Simulation summary

Crystal & Method & Remark & ΔE_diss(0 K) [eV] \\
\hline
gas-phase dissociation As(OMe) → As + OCH3 & CCSD(T)//ωB97X-D3(BJ) & not checked against measurements & 2.65 \\